DFT results

* amorphous HfO2 with 6.7 OH per nm², reaction O-H* + HfCp(OMe)3 → O-Hf(OMe)3* + CpH (HfCp(OMe)3 = (cyclopentadienyl)trimethoxohafnium), 1.19 nm² cell, gas at 10 Pa: transition-state theory on r2SCAN+rVV10 (remark: this method missed its lab check on sticking probabilities; one patch of a glass that a learned potential made; with estimated vibrations) log10 of the net turnover frequency in s⁻¹ at 150 °C, neglecting competing reactions 0.0, log10 of the net turnover frequency in s⁻¹ at 250 °C, neglecting competing reactions 2.6, log10 of the net turnover frequency in s⁻¹ at 350 °C, neglecting competing reactions 3.9, log10 of the net turnover frequency in s⁻¹ at 450 °C, neglecting competing reactions 3.8
* amorphous SiO2 with 4.1 OH per nm², carrying the product of O-H* + MoCp2H2 → O-MoH(C5H5)2* + H2, reaction MoH(C5H5)2* + H2 → MoH2(C5H5)2* + H* (with that H on an atom that held the fragment), 1.45 nm² supercell, gas pressure 10 Pa: transition-state theory on r2SCAN+rVV10 (remark: not checked against measurements; a by-product's leaving isn't counted; a product has no bond to the surface, and might desorb; an approximate top, which may be no true saddle; one patch of a glass that a learned potential made; other bonds change too; the precursor's own reaction is doubtful; the product can fall back, so it assumes a further step that takes 1 s; the slab has a lower form) log10 of the net turnover frequency in s⁻¹ at 150 °C, neglecting competing reactions -10.2, log10 of the net turnover frequency in s⁻¹ at 250 °C, neglecting competing reactions -8.8, log10 of the net turnover frequency in s⁻¹ at 350 °C, neglecting competing reactions -9.1, log10 of the net turnover frequency in s⁻¹ at 450 °C, neglecting competing reactions -9.3
* amorphous Al2O3 with 7.2 OH per nm², reaction O-H* + AlMe2(OiPr) → O-AlMe(OiPr)* + CH4 (AlMe2(OiPr) = isopropoxodimethylaluminium), 1.11 nm² cell, gas at 10 Pa: transition-state theory on rev-vdW-DF2//r2SCAN+rVV10 (remark: this method missed its lab check on sticking probabilities; includes a surface proton's move; one patch of a glass that a learned potential made; the slab has a lower form; with estimated vibrations) log10 of the net turnover frequency in s⁻¹ at 150 °C, neglecting competing reactions 4.3, log10 of the net turnover frequency in s⁻¹ at 250 °C, neglecting competing reactions 4.3, log10 of the net turnover frequency in s⁻¹ at 350 °C, neglecting competing reactions 4.3, log10 of the net turnover frequency in s⁻¹ at 450 °C, neglecting competing reactions 4.3
* amorphous TiO₂ film surface with an areal OH density of 4.1/nm², reaction O-H* + Hf(NMe2)4 → O-Hf(NMe2)3* + HNMe2 (Hf(NMe2)4 = tetrakis(dimethylamido)hafnium) at a full inhibitor layer of aniline (bound by aniline + OH* → C6H6N* + H2O; 2.7 per nm²), less one molecule per cell,, 1.46 nm² supercell, gas pressure 10 Pa: transition-state theory on HSE06-D3(BJ)//r2SCAN+rVV10 (remark: not checked against measurements; from a constrained structure, not a true saddle; one patch of a glass that a learned potential made; the separated products may be too high; with estimated vibrations) log10 of the net turnover frequency in s⁻¹ at 150 °C, neglecting competing reactions 4.1, log10 of the net turnover frequency in s⁻¹ at 250 °C, neglecting competing reactions 4.1, log10 of the net turnover frequency in s⁻¹ at 350 °C, neglecting competing reactions 4.0
* amorphous Si₃N₄ surface with 4.3 NH₂ nm⁻² and 4.3 NH nm⁻², reaction N-H* + HfCpCl3 → N-HfCl3* + CpH (HfCpCl3 = trichloro(cyclopentadienyl)hafnium), 1.16 nm² supercell, gas pressure 10 Pa: transition-state theory on optB88-vdW//r2SCAN+rVV10 (remark: r2SCAN+rVV10 missed its lab check on sticking probabilities; its edge-sharing tetrahedra may be unusually reactive; one patch of a glass that a learned potential made; the slab has a lower form; with estimated vibrations) log10 of the net turnover frequency in s⁻¹ at 150 °C, neglecting competing reactions -5.7, log10 of the net turnover frequency in s⁻¹ at 250 °C, neglecting competing reactions -4.8, log10 of the net turnover frequency in s⁻¹ at 350 °C, neglecting competing reactions -4.6, log10 of the net turnover frequency in s⁻¹ at 450 °C, neglecting competing reactions -4.5
* clean (110) facet of W, reaction Mo(CO)6 → Mo(CO)5* + CO* at a full inhibitor layer of (dimethylamino)trimethylsilane (bound by SiMe3(NMe2) → SiC5H14N* + ½ H2; 2.0 per nm²), 1.48 nm² supercell, gas pressure 10 Pa: transition-state theory on r2SCAN+rVV10 (remark: not checked against measurements; from a constrained structure, not a true saddle; the inhibitors move aside, over an unknown barrier; the rate leaves out the wait in a deeper state, so may be far too fast; the top may be a constrained point on the way into the layer; with estimated vibrations) log10 of the net turnover frequency in s⁻¹ at 150 °C, neglecting competing reactions 4.0, log10 of the net turnover frequency in s⁻¹ at 250 °C, neglecting competing reactions 3.2, log10 of the net turnover frequency in s⁻¹ at 350 °C, neglecting competing reactions 2.4
* bare TiN(100) surface, reaction [C2H3O2]* + Ru(C6H6)(chd) → [C2H3O2]Ru(C6H6)* + chd (Ru(C6H6)(chd) = (benzene)(1,3-cyclohexadiene)ruthenium) at a full inhibitor layer of acetic acid (bound by AcOH → C2H3O2* + ½ H2; 5.6 per nm²), 1.78 nm² supercell, gas pressure 10 Pa: transition-state theory on rev-vdW-DF2//r2SCAN+rVV10 (remark: not checked against measurements; a higher saddle may lie on the way; a spectator ligand has slipped on or left its metal; from a constrained structure, not a true saddle; the constraint may raise the top; with estimated vibrations) log10 of the net turnover frequency in s⁻¹ at 150 °C, neglecting competing reactions -50.6, log10 of the net turnover frequency in s⁻¹ at 250 °C, neglecting competing reactions -41.1, log10 of the net turnover frequency in s⁻¹ at 350 °C, neglecting competing reactions -34.7
* bare Mo(110), reaction [C4H9S]* + GaMe3 → Me* + [C4H9S]GaMe2 (GaMe3 = trimethylgallium) at a full inhibitor layer of butanethiol (bound by BuSH → C4H9S* + ½ H2; 5.9 per nm²), less one molecule per cell,, 1.54 nm² cell, gas at 10 Pa: transition-state theory on rev-vdW-DF2//r2SCAN+rVV10 (remark: not checked against measurements; from a constrained structure, not a true saddle; the top may be a constrained point on the way into the layer; with estimated vibrations) log10 of the net turnover frequency in s⁻¹ at 150 °C, neglecting competing reactions -13.0, log10 of the net turnover frequency in s⁻¹ at 250 °C, neglecting competing reactions -10.8, log10 of the net turnover frequency in s⁻¹ at 350 °C, neglecting competing reactions -9.2
* clean (0001) facet of Ru, reaction HCOOH → CHO2* + H* (by C-H scission), 1.01 nm² supercell, gas pressure 10 Pa: transition-state theory on optB88-vdW//r2SCAN+rVV10 (remark: r2SCAN+rVV10 missed its lab check on sticking probabilities; a lower path may exist; assumes that the H is carried off; the saddle may be that of another motion) log10 of the net turnover frequency in s⁻¹ at 150 °C, neglecting competing reactions 4.1, log10 of the net turnover frequency in s⁻¹ at 250 °C, neglecting competing reactions 3.2, log10 of the net turnover frequency in s⁻¹ at 350 °C, neglecting competing reactions 2.6, log10 of the net turnover frequency in s⁻¹ at 450 °C, neglecting competing reactions 2.2
* clean (111) facet of Cu, reaction Hf(OtBu)4 → Hf(OtBu)3* + OtBu* (Hf(OtBu)4 = tetrakis(tert-butoxo)hafnium) at a full inhibitor layer of ethanol (bound by EtOH → C2H5O* + ½ H2; 4.7 per nm²), less one molecule per cell,, 1.48 nm² supercell, gas pressure 10 Pa: transition-state theory on optB88-vdW//r2SCAN+rVV10 (remark: not checked against measurements; a product has no bond to the surface, and might desorb; includes a rearrangement of the surface; the inhibitors move aside, over an unknown barrier; with estimated vibrations) log10 of the net turnover frequency in s⁻¹ at 150 °C, neglecting competing reactions -6.3, log10 of the net turnover frequency in s⁻¹ at 250 °C, neglecting competing reactions -6.0, log10 of the net turnover frequency in s⁻¹ at 350 °C, neglecting competing reactions -5.8
* Ge(100)-(2×1):H with one H per dimer atom, reaction Ge-H* + SnCl4 → Ge-Cl* + SnHCl3, 1.28 nm² supercell, gas pressure 10 Pa: transition-state theory on HSE06-D3(BJ)//r2SCAN+rVV10 (remark: r2SCAN+rVV10 missed its lab check on sticking probabilities) log10 of the net turnover frequency in s⁻¹ at 150 °C, neglecting competing reactions -3.8, log10 of the net turnover frequency in s⁻¹ at 250 °C, neglecting competing reactions -3.0, log10 of the net turnover frequency in s⁻¹ at 350 °C, neglecting competing reactions -2.5, log10 of the net turnover frequency in s⁻¹ at 450 °C, neglecting competing reactions -2.1
* amorphous Ta₂O₅ film surface with an areal OH density of 4.7/nm², reaction C3H9OSi* + H2O → C3H10OSi + OH* at a full inhibitor layer of (dimethylamino)trimethylsilane (bound by SiMe3(NMe2) + H* → SiC3H9* + C2H7N; 3.9 per nm²), 1.27 nm² supercell, gas pressure 10 Pa: transition-state theory on rev-vdW-DF2//r2SCAN+rVV10 (remark: r2SCAN+rVV10 missed its lab check on layers' densities and losses; one patch of a glass that a learned potential made; the loss may only thin the layer; the slab has a lower form) log10 of the net turnover frequency in s⁻¹ at 150 °C, neglecting competing reactions -0.3, log10 of the net turnover frequency in s⁻¹ at 250 °C, neglecting competing reactions 0.0, log10 of the net turnover frequency in s⁻¹ at 350 °C, neglecting competing reactions 0.2, log10 of the net turnover frequency in s⁻¹ at 450 °C, neglecting competing reactions 0.4
* hydroxylated monoclinic ZrO2(-111), with 4.5 bridging OH per nm², reaction O-H* + Ru(EtCp)2 → O-Ru(EtCp)* + EtCpH (Ru(EtCp)2 = bis(ethylcyclopentadienyl)ruthenium) at a full inhibitor layer of trimethoxy(propyl)silane (bound by Si(nPr)(OMe)3 + H* → SiC5H13O2* + CH4O; 2.3 per nm²), 1.33 nm² cell, gas at 10 Pa: transition-state theory on optB88-vdW//r2SCAN+rVV10 (remark: not checked against measurements; from a constrained structure, not a true saddle; the final products' energy is unknown; with estimated vibrations) log10 of the net turnover frequency in s⁻¹ at 150 °C, neglecting competing reactions -48.4, log10 of the net turnover frequency in s⁻¹ at 250 °C, neglecting competing reactions -39.5, log10 of the net turnover frequency in s⁻¹ at 350 °C, neglecting competing reactions -33.5